Calculations on an O atom (bonded to 1 In, 1 Ga and 2 Zn; 3.01 Å from the defect) at an O vacancy holding one H (charge +1; as H on metal; the missing O was bonded to 1 Ga and 2 Zn; nearest metals Ga at 1.9 Å, Zn at 2.1 Å, Zn at 2.2 Å, Zn at 3.0 Å and Ga at 3.0 Å) in a-InGaZnO4 at a low density of 5.24 g/cm³ with r2SCAN meta-GGA (remark: such values missed their lab check; a learned potential made the glass; includes a lasting rearrangement of the glass) yield a ¹⁷O quadrupolar coupling constant C_Q of -1.84 MHz and an EFG asymmetry parameter η of 0.67.